DFT results

halfway point of 1/6[11-2] slip on the (111) plane in random fcc Au0.917Ni0.083, before any segregation
functional: r²SCAN
remark: not checked against measurements; a lower, probably false magnetic state was set aside
generalized stacking fault energy: 87.2 mJ/m²